Computed values

| Formula | Symmetry | System | Functional | Carbon–carbon bond distance in the defect centre [angstrom] |
|---|---|---|---|---|
| 4H-SiC | P63mc | Ga on Si's site next to interstitial C, 4H polytype, charge 0, Cs symmetry | HSE06 at r2SCAN's lattice | 1.281 |